Calculated properties

1. Y2IrAgGa4 intermetallic (Amm2): r2SCAN average net Bader charge per Y atom 1.68 e, average net Bader charge per Ir atom -1.65 e, average net Bader charge per Ag atom -0.94 e, average net Bader charge per Ga atom -0.19 e
2. SrPd4CuSn2 intermetallic (R-3m): r2SCAN ΔE_f -0.53 eV per atom
3. GdIrI6 (gadolinium iridium iodide) (C2): r2SCAN+rVV10 electron effective mass along an axis tilted 6 degrees from [101] 0.93 m0, effective mass of electrons along the crystallographic b axis 2.6 m0, electron effective mass along an axis tilted 6 degrees from [10−1] 10 m0
4. Nb3Fe intermetallic (Pm-3n): r2SCAN bulk elastic modulus 172 GPa
5. SrRhGa6 (P4/mmm): r2SCAN bulk elastic modulus 78 GPa
6. Ca3Co2Ga3 (C2/m): r2SCAN Co–Co nearest-neighbor distance 2.30 angstrom, Co–Ga nearest-neighbor distance 2.40 angstrom, Ca–Co nearest-neighbor distance 2.70 angstrom, Ca–Ga nearest-neighbor distance 3.07 angstrom
7. MnPuI6 (manganese plutonium iodide) (P-31m): r2SCAN+U+rVV10 Mn–I nearest-neighbor distance 2.91 angstrom, Pu–I nearest-neighbor distance 3.00 angstrom
8. KAg2BiCl6 (potassium silver bismuth chloride) (R3): r2SCAN+rVV10 cell volume per atom 27.3 Å3/atom